DFT results

At the ωB97M-V//ωB97X-D3(BJ) level, the gas-phase dissociative ionization e⁻ + WCl2(NH2) → WCl2⁺ + NH2 + 2 e⁻ (remark: not checked against measurements) shows a thermochemical threshold at 0 K of 12.32 eV.
According to DD-PBE0 on HSE06 geometries, N in an interstitial position in cubic diindium trioxide (charge 0, spin 1/2, about C1 symmetry, nucleus: In with 5 O at 2.11 to 2.21 Å and 1 N at 2.40 Å, 2.4 Å from the atom with the most spin) (remark: the isotropic part lacks core polarization) has an indium-115 isotropic HFC constant of 201 MHz and an axial component of the ¹¹⁵In hyperfine tensor, (A∥ − a_iso)/2 of 19.9 MHz.
At the HSE level, C-site Al in zinc blende carborundum (remark: a charge may not be stable; an unsure finite-size correction; not checked against measurements) shows an E(5+/4+) - E_VBM of 0.08 eV and an E_CBM - E(5+/4+) of 2.15 eV.
According to r²SCAN, an In atom (bonded to 6 O; 3.89 Å from the defect) at interstitial H (charge +1; as a hydroxyl; nearest metals In at 2.6 Å, In at 2.6 Å, In at 3.0 Å, Ga at 3.2 Å and In at 3.8 Å) in amorphous In-Ga-Zn-O (In:Ga:Zn = 3:1:1) (remark: not checked against measurements; a learned potential made the glass; without the cell's charged background, about 0.2 eV higher per unit of positive charge; with the core hole its sign may differ) has an In 1s binding energy shift without final-state effects, relative to the In average in the defect-free film of 0.21 eV and an initial-state contribution to the In 1s binding energy shift, referenced to the same atom with no defect present of 0.10 eV.
According to r²SCAN, Zn on Ge's site at the 30° Shockley partial in Ge (germanium) (Fd-3m, no. 227) (Burgers vector 1/6⟨112⟩, line along ⟨110⟩, glide plane (111), core structure: glide set, with its core atoms paired along the line, one defect per 16.1 Å of line) (remark: not checked against measurements) has a charge transition level ε(0/-1) at the dislocation core, relative to the bulk VBM of 0.16 eV and a charge transition level ε(-1/-2) at the dislocation core, relative to the bulk VBM of 0.17 eV.
At the HSE06 on r2SCAN geometries level, an O atom (bonded to 3 In and 1 Zn; 2.80 Å from the defect) at an O vacancy holding one H (charge +1; as H on metal; the missing O was bonded to 3 In and 1 Zn; nearest metals In at 2.0 Å, In at 2.2 Å, Zn at 2.2 Å, In at 2.7 Å and In at 3.5 Å) in amorphous In-Ga-Zn oxide (In:Ga:Zn = 5:1:3) (remark: such values missed their lab check; a learned potential made the glass; the sign means little, as η is near 1) shows a ¹⁷O C_Q of 1.45 MHz.
At the r2SCAN on r2SCAN+rVV10 geometries level, a Mo atom (in F4H2MoN; bonded to 4 F and N, and to N of the surface) of the adsorbed product of the step N-MoF5* + NH3 → N-MoF4(NH2)* + HF (earlier: MoF6 binds at N-H and loses F as HF) on (0001) surface of β-Si3N4 with NH2 and NH coverages of 6.0 and 6.0 nm⁻² (surface concentration Γ = 0.67 nm⁻²) (remark: the product may have lower forms) shows a ground-state partial charge on Mo from Bader analysis of 2.80 e.
At the ωB97X-D3(BJ) level, gaseous BCl2(NMe3)⁺ (singlet, cation of: dichloro(trimethylamine)boron) shows a distance from central B to ligand Cl of 1.715 Å, a distance between the boron and nitrogen atoms of 1.555 Å, an angle between two B–Cl bonds of 123 degrees, a smallest Cl–B–N valence angle of 118 degrees and a largest angle subtended at B by Cl and N of 120 degrees.
According to a mean-field microkinetic model on r2SCAN+rVV10//rev-vdW-DF2 (worse than guessing on published processes), ABC-type thermal ALD of NiAl (A = Ni(iPr2DAD)2, B = AlCl3, C = H2) on NiAl(110) with Al/Ni termination (doses: 10 Pa for 2 s then 100 Pa for 10 s then 100 Pa for 10 s, with 5 s purges, iPr-dad: 1,4-diisopropyl-1,4-diazabutadiene) (remark: this model missed its lab check; the model has no sink for the precursor's carbon, so any that stays limits growth; no growth of NiAl, with solid AlN favoured; that may be false, as this functional puts deposition too far uphill; not yet steady) has a net growth per cycle (GPC) of Al at 100 °C of 0.00 atoms/nm², a net growth per cycle (GPC) of Ni at 100 °C of 0.011 atoms/nm², a net growth per cycle (GPC) of Al at 200 °C of 0.00 atoms/nm², a net growth per cycle (GPC) of Ni at 200 °C of 0.00 atoms/nm², a net growth per cycle (GPC) of Al at 300 °C of 0.0071 atoms/nm² and a net growth per cycle (GPC) of Ni at 300 °C of 0.0066 atoms/nm².
According to RPBE on r2SCAN geometries, Mo_Cu substitutional defect in amorphous Cu50Ta50 (sample mean, one value per site) (remark: not checked against measurements; a learned potential made the glass; only 2 sites gave a value) has an E_sub with μ_Mo and μ_Cu set to the bulk elements of 0.32 eV.
According to RPBE + defect scattering theory, Ru-site Re in RuAl (ruthenium monoaluminide) (Pm-3m, no. 221) (remark: not checked against measurements; spin-orbit coupling would change it; it's magnetic in only some functionals) has a specific residual resistivity (dilute limit) of 2.61 μΩ cm per at.%.
According to r2SCAN-D4//PBE0-D3(BJ), the gas-phase reaction Mo(NMe2)5 → Mo(NMe2)4 + NMe2 (remark: not checked against measurements) has a BDE_298 of 142.1 kJ/mol.
At the LAK on r2SCAN geometries level, Nb-doped InGaZnO4 (R3m, 25% of Ga sites substituted, 3.1×10²¹ cm⁻³) (crystalline, separate Ga and Zn layers, periodic dopants (q = 0, site sym. m), undoped r2SCAN cell, w/o SOC) (remark: not checked against measurements; another form is close in energy, and other methods may prefer it; dopant states pin the Fermi level, so the carrier count is an estimate) shows a net magnetisation per impurity atom of 1.23 Bohr magnetons, an on-site magnetic moment of niobium of 0.89 Bohr magnetons and a local magnetic moment on the neighbors of Nb of 0.05 Bohr magnetons.
At the ωB97M-V without VV10//ωB97X-D3(BJ) level, gaseous GeH2FCl (name: chlorofluorogermane) shows a μ of 2.37 D.
At the r²SCAN level, H in an interstitial position in monoclinic zirconium(IV) oxide (P21/c, no. 14) (total magnetic moment 1 μB for q = 0 and 0 μB for q = -1, metastable configuration at q = 0) (remark: one charge is never the lowest (negative U); such values missed their lab check) shows a relaxation energy in charge state 0, from the equilibrium geometry of charge state -1 of 1.42 eV, a mean number of phonons emitted (Huang–Rhys factor) on relaxing in charge state 0 from the charge -1 geometry of 37, an effective vibrational energy ħΩ of the charge 0 state along the 0/-1 configuration coordinate of 34 meV, a relaxation energy in charge state -1, from the equilibrium geometry of charge state 0 of 1.85 eV, a mean number of phonons emitted (Huang–Rhys factor) on relaxing in charge state -1 from the charge 0 geometry of 38 and an effective vibrational energy ħΩ of the charge -1 state along the 0/-1 configuration coordinate of 46 meV.
According to HSE06 on r2SCAN geometries, a Ga atom (bonded to 5 O; 3.54 Å from the defect) at interstitial H (charge -1; as H on metal; nearest metals Zn at 1.6 Å, Ga at 1.8 Å, Zn at 2.8 Å, Zn at 2.9 Å and Ga at 2.9 Å) in amorphous In-Ga-Zn-O (In:Ga:Zn = 1:3:2) (remark: such values missed their lab check; a learned potential made the glass; usually not the lowest form at this charge; the sign means little, as η is near 1) has a nuclear quadrupole coupling constant C_Q of ⁷¹Ga of -21.3 MHz.
At the r2SCAN+SOC + Boltzmann transport with a constant mean free path level, SrZn2Ge2 (I4/mmm) (r2SCAN structure) (remark: the same calculation in r2SCAN missed its lab check) shows an apparent Hall density at T = 295 K based on the magnitude of the average RH of 1.55 ×10²² cm⁻³ and a Hall mobility per nm of mean free path at 295 K of 1.33 cm²/Vs.
According to ωB97M-V without VV10//ωB97X-D3(BJ), gaseous IrH(CO)2 (name: dicarbonylhydridoiridium) has a μ of 1.41 D.
According to r2SCAN-D4//ωB97X-D3(BJ), the H⁻ + GeH(GeH3)⁺ ion-pair channel of gas-phase GeH2(GeH3) under electron impact (remark: not checked against measurements) has a thermochemical threshold at 0 K of 10.10 eV.
According to transition-state theory on optB88-vdW//r2SCAN+rVV10, (cyclopentadienyl)tris(dimethylamido)hafnium adsorbed on a full inhibitor layer of trimethylamine (bound by NMe3 → C3H8N* + ½ H2; 3.4 per nm²), less one molecule per cell, on bare W(110) (1.48 nm² cell, gas at 10 Pa) (remark: not checked against measurements; with estimated vibrations) has a log10 of the equilibrium fractional coverage by the intact molecule at 250 °C, ignoring reactions of -4.4.
According to r2SCAN+rVV10, (dimethylamino)trimethylsilane adsorbed on Cu(100), with half a layer of Cl in fourfold hollows (c(2×2)) (1.01 nm² supercell) has a closest approach of the molecule's N to any surface Cl atom of 3.16 Å and an adsorbate net charge from Bader analysis of 0.12 e.
At the r2SCAN-D4/SMD//B3LYP-D4 level, aq. HO2⁻ oxidation of SiH(GeH3)(SiH3)-GeH3 (Si-Ge bond, cluster model for SiGe) (3 additional explicit water molecules, 1 M etchant, stepwise oxidation) (remark: this method missed its lab check; the change with temperature is unreliable; ωB97M-V's barriers for Ge and SiGe are far above those from measured etch rates) shows a log10 of the per-bond transition state theory rate in s⁻¹ at 80 °C in 1 M etchant of 6.0.
At the B2GP-PLYP-D3(BJ)//ωB97X-D3(BJ) level, the gas-phase dissociative electron attachment e⁻ + SnMe(NH2)2 → SnMe(NH2) + NH2⁻ (remark: not checked against measurements) shows a thermochemical threshold at 0 K of 0.90 eV.
According to LAK on r2SCAN geometries, an In atom (neighbours O at 2.07, 2.19, 2.22 and 2.60 Å; nearest metal Ga at 2.89 Å; 3.34 Å from the defect) with the most spin in its sphere at an O vacancy holding one H (charge 0; as H on metal; the missing O was bonded to 3 In; nearest metals In at 1.9 Å, In at 2.1 Å, Ga at 3.2 Å, In at 3.3 Å and In at 3.5 Å) in amorphous In-Ga-O with In:Ga = 1:1 (remark: not checked against measurements; a learned potential made the glass; it may ionize in a larger cell; the isotropic part lacks core polarization; this form is never the stable one in HSE06) has an isotropic part of the ¹¹⁵In hyperfine tensor of 8032 MHz, a principal value of A(¹¹⁵In) with the smallest magnitude of 7956 MHz, a principal hyperfine parameter Aii of ¹¹⁵In (second largest in magnitude) of 7956 MHz and a strongest principal hyperfine coupling to the indium-115 nucleus of 8183 MHz.